1. the gas-phase reaction Hf(MeCp)2Me(OMe) → Hf(MeCp)2HMe + HCHO: transition-state theory on ωB97M-V//PBE0-D3(BJ) (remark: not checked against measurements) log10 k<sub>uni</sub> (s⁻¹) in the high-pressure limit at 200 °C -13.9, log10 k<sub>uni</sub> (s⁻¹) in the high-pressure limit at 300 °C -9.3, log10 k<sub>uni</sub> (s⁻¹) in the high-pressure limit at 400 °C -5.9